Simulation summary

Within DFT-PBEsol, CuFeCoSnGe in Pmma, #51 (↑↓↑↓ spin order) (remark: doubtful) is found to have an energy relative to the parallel start of 42.01 meV per Fe atom. Within TPSS, YAlN₂ in C2/m, #12 is found to have a theoretical smallest direct gap of 1.639 eV.